According to DFT-PBEsol, the (110) Li8Pb3 surface (space group C2/m) (8.1 Å film) has a workfunction of 3.78 eV. According to DFT-PBEsol, Ti7Ni6 (space group R-3m) has a K0 of 169 GPa. According to DFT (LDA), a neutral Hf vacancy (next to 3 S, 2 Se and 1 Te) in Hf3S2SeTe3 (space group Cm) (27-atom cell) (remark: doubtful: the cell, or its vacuum, may be too small for this result) has a density of states within about 0.4 eV of the Fermi energy of 0.093 states/eV per atom. At the TM level, Sr2MgIn3Al4 (space group P-4m2) shows a density of states within about 0.4 eV of the Fermi energy of 0.285 states/eV per atom. At the r2SCAN+D3(BJ) level, the (010) surface of Ga2Al3As5 (space group Cm) (4.0 Å film) shows a CBM depth below vacuum of 3.63 eV. At the DFT (r2SCAN) level, the (11-20) CaSnTeO6 surface (space group P312) (5.3 Å film) shows an ionization potential of 7.28 eV. According to hybrid DFT (HSE06), LaCoZn (space group P-62m) has a density of states within about 0.2 eV of the Fermi energy of 0.458 states/eV per atom. According to DFT (LDA), the (100) surface of ZrTa2C (space group Cmmm) (4.8 Å film) (remark: doubtful: it includes the strain energy of another functional's geometry) has a surface energy of 2.66 J m⁻². At the hybrid DFT (HSE06) level, Hf3Zn2Pb (space group P4/mmm) shows a volume of 19.9 Å³/atom. According to DFT-PBEsol, the (11-20) titanium monoselenide surface (space group P-6m2) (6.7 Å film) has a CBM depth below vacuum of 3.85 eV. According to HSEsol, the (100) surface of YZnSn2 (space group P4/nmm) (6.5 Å film) (remark: doubtful: it includes the strain energy of another functional's geometry) has a surface energy of 1.12 J m⁻². According to DFT (r2SCAN), Ba4Nb3O10 (space group I4/mmm) has a density of states within about 0.4 eV of the Fermi energy of 0.273 states/eV per atom. At the DFT-PBEsol level, the (110) Sc5Rh4Sn surface (space group P4/mmm) (6.7 Å film) shows a calculated bandgap energy of 0.00 eV. At the hybrid DFT (HSE06) level, Zn3GaO4 (space group I-42m) shows a density of states within about 0.4 eV of the Fermi energy of 0.088 states/eV per atom. According to hybrid DFT (HSE06), lithium chloride (space group P42/mnm) has an a-axis lattice constant of 6.609 Å, a unit cell dimension c of 3.929 Å, a density ρ of 1.640 g/cc, a mean nearest-neighbour distance of 2.354 Å and a smallest interatomic separation of 2.354 Å. Experimentally, LiCl (rock-salt, Fm-3m) has a density of 2.068 g/cm³ (298 K). According to DFT (LDA), a neutral V_Y center (next to 4 Ge and 8 Zn) in Y2Zn3Ge (space group Fmmm) (36-atom cell) has a density of states within about 0.4 eV of the Fermi energy of 0.517 states/eV per atom.